Calculated properties

- amorphous In-Ga oxide (In:Ga = 1:5), O atom (bonded to 2 In and 2 Ga; 4.00 Å from the defect) at an O vacancy holding one H (charge -1; as H on metal; the missing O was bonded to 4 Ga; nearest metals Ga at 1.4 Å, Ga at 1.8 Å, Ga at 2.3 Å, Ga at 2.5 Å and Ga at 3.3 Å): r2SCAN (remark: not checked against measurements; a learned potential made the glass; it may ionize in a larger cell; metals trap two of the electrons, and in HSE06 such forms are almost never as stable as charge +1; without the cell's charged background, about 0.2 eV higher per unit of positive charge; with the core hole its sign may differ) initial-state O 1s core-level shift (CLS) from the mean O binding energy in the defect-free film 0.40 eV, O 1s binding energy shift in the initial-state approximation, relative to the same atom without the defect 0.08 eV
- amorphous ternary oxide containing gallium and zinc in a mole ratio of 5 to 1, O atom (bonded to 3 Ga; 2.53 Å from the defect) at interstitial H (charge -1; as H on metal; nearest metals Ga at 1.6 Å, Ga at 1.6 Å, Ga at 2.9 Å, Ga at 3.0 Å and Ga at 3.3 Å): r2SCAN (remark: not checked against measurements; a learned potential made the glass; usually not the lowest form at this charge; without the cell's charged background, about 0.2 eV higher per unit of positive charge; with the core hole its sign may differ) initial-state O 1s core-level shift (CLS) from the mean O binding energy in the defect-free film -0.06 eV, O 1s binding energy shift in the initial-state approximation, relative to the same atom without the defect 0.07 eV
- amorphous ternary oxide containing indium and gallium in a mole ratio of 1 to 2, O atom (bonded to 1 In and 2 Ga; 2.91 Å from the defect) at interstitial H (charge +1; as a hydroxyl; nearest metals Ga at 2.3 Å, Ga at 2.5 Å, Ga at 2.6 Å, In at 2.8 Å and In at 2.9 Å): r2SCAN (remark: not checked against measurements; a learned potential made the glass; without the cell's charged background, about 0.2 eV higher per unit of positive charge; with the core hole its sign may differ) initial-state O 1s core-level shift (CLS) from the mean O binding energy in the defect-free film 0.23 eV, O 1s binding energy shift in the initial-state approximation, relative to the same atom without the defect 0.11 eV
- amorphous ternary oxide containing indium and gallium in a mole ratio of 3 to 1, O vacancy holding one H (charge +1): r2SCAN (remark: not checked against measurements; a learned potential made the glass; without the cell's charged background, about 0.2 eV higher per unit of positive charge; with the core hole its sign may differ; some sites aren't minima in HSE06; some sites include a lasting rearrangement of the glass) initial-state O 1s BE shift (avg. over O within 4 Å of the defect vs. same atoms without it, avg. of 24 sites) 0.10 eV, initial-state O 1s core-level shift (CLS) in binding energy, averaged over O within a 4 Å radius of the defect versus the same atoms in the pristine host, lowest among 24 defect sites -0.03 eV, initial-state chemical shift of the O 1s binding energy (average for neighbouring O atoms up to 4 Å from the defect, relative to their own defect-free values, upper end of the range over 24 sites) 0.24 eV
- a-InGaZnO (In:Ga:Zn = 10:1:1), O atom (bonded to 3 In; 3.03 Å from the defect) at an O vacancy holding one H (charge +1; as H on metal; the missing O was bonded to 4 In; nearest metals In at 2.0 Å, In at 2.5 Å, In at 2.6 Å, In at 3.4 Å and In at 4.2 Å): r2SCAN (remark: not checked against measurements; a learned potential made the glass; without the cell's charged background, about 0.2 eV higher per unit of positive charge; with the core hole its sign may differ) initial-state O 1s core-level shift (CLS) from the mean O binding energy in the defect-free film -0.07 eV, O 1s binding energy shift in the initial-state approximation, relative to the same atom without the defect -0.17 eV
- a-InGaZnO (In:Ga:Zn = 2:3:1), O atom (bonded to 2 Ga and 1 Zn; to 1 In, 2 Ga and 1 Zn without the defect; 2.82 Å from the defect) at interstitial H (charge -1; as H on metal; nearest metals Ga at 1.6 Å, In at 1.9 Å, Ga at 2.9 Å, In at 3.3 Å and Ga at 3.4 Å): r2SCAN (remark: not checked against measurements; a learned potential made the glass; usually not the lowest form at this charge; includes a lasting rearrangement of the glass; without the cell's charged background, about 0.2 eV higher per unit of positive charge; with the core hole its sign may differ) initial-state O 1s core-level shift (CLS) from the mean O binding energy in the defect-free film 0.11 eV, O 1s binding energy shift in the initial-state approximation, relative to the same atom without the defect 0.26 eV
- amorphous In-Ga-Zn oxide (In:Ga:Zn = 2:1:1), O atom (bonded to 2 Ga and 1 Zn; 2.79 Å from the defect) at interstitial H (charge -1; as a hydroxyl; nearest metals Zn at 2.4 Å, Zn at 2.4 Å, Ga at 2.8 Å, In at 2.9 Å and Ga at 3.0 Å): r2SCAN (remark: not checked against measurements; a learned potential made the glass; it may ionize in a larger cell; metals trap two of the electrons, and in HSE06 such forms are almost never as stable as charge +1; without the cell's charged background, about 0.2 eV higher per unit of positive charge; with the core hole its sign may differ) initial-state O 1s core-level shift (CLS) from the mean O binding energy in the defect-free film 0.29 eV, O 1s binding energy shift in the initial-state approximation, relative to the same atom without the defect -0.22 eV
- amorphous ternary oxide containing indium and gallium in a mole ratio of 2 to 1, O atom (bonded to 4 In; 3.59 Å from the defect) at interstitial H (charge -1; as a hydroxyl; nearest metals In at 2.8 Å, In at 2.8 Å, In at 3.0 Å, In at 3.0 Å and In at 3.2 Å): r2SCAN (remark: not checked against measurements; a learned potential made the glass; metals trap two of the electrons, and in HSE06 such forms are almost never as stable as charge +1; includes a lasting rearrangement of the glass; without the cell's charged background, about 0.2 eV higher per unit of positive charge; with the core hole its sign may differ) initial-state O 1s core-level shift (CLS) from the mean O binding energy in the defect-free film -0.42 eV, O 1s binding energy shift in the initial-state approximation, relative to the same atom without the defect 0.06 eV